rev-vdW-DF2 predicts that klockmannite CuSe (P63/mmc) (started as P63/mmc) (remark: doubtful: it includes the strain energy of another functional's geometry) has a formation energy of -0.11 eV/atom. In the lab, it shows a formation enthalpy of -39.5 kJ/mol (α, 298.15 K, direct synthesis calorimetry).
r2SCAN meta-GGA gives antimony arsenide (SbAs) (R3m) a lowest zone-centre optic mode frequency (negative when imaginary) of 142.0 cm-1.
MACE-MPA-0 (machine-learned potential) gives silver indium sulfide (AgInS$_2$) (R$\bar{3}$m) a lowest zone-centre optic mode frequency (negative when imaginary) of 52.84 cm-1.
GGA-PBEsol gives Co$_3$NiSiPb (P3m1) (-1.5% uniaxial strain along [0001]) an average volume per atom of 12.7 Å³ per atom.
GGA-PBEsol gives Si3GeO8 (C2) (+3.38% shear strain between [010] and [001]) an electron effective mass of 0.60 m_e.
HSE06@PBE gives InGaAlN$_3$ (Imm2) (+1.2% biaxial strain in the (001) plane) a theoretical band gap E$_g$ of 2.30 eV.
r2SCAN meta-GGA gives lanthanum yttrium oxide (LaYO$_3$) (C2/m) (-3% biaxial strain in the (001) plane) a direction-averaged hole mass m$_h$ (harmonic mean) of 1.887 m_e, a strain energy E$_s$ of 24.69 meV atom⁻¹ and an average of the two in-plane principal stresses (tension taken as positive) of -8.823 GPa.
PBE0@PBE gives Al$_2$AsPO$_8$ (P222) (-2.4% biaxial strain in the (100) plane, other dimensions held) a theoretical minimum direct band gap of 6.414 eV.
GGA-PBE predicts that Ga$_5$P$_4$As (I$\bar{4}$m2) has an electron effective mass of 0.08 m_e.
PBE+D3(BJ) gives Sn$_3$SSe$_5$ (P3m1) an electron effective mass of 0.28 m_e.
WC predicts that Y$_2$InP$_3$ (P$\bar{6}$m2) (remark: doubtful: it includes the strain energy of another functional's geometry) has a formation energy of -0.96 eV/atom.
PBE+U gives V$_3$Mn$_3$Tl$_4$O$_{12}$ (F222) a length of lattice vector a of 6.510 Å, a lattice parameter b of 9.847 Å and a lattice constant c of 19.22 Å.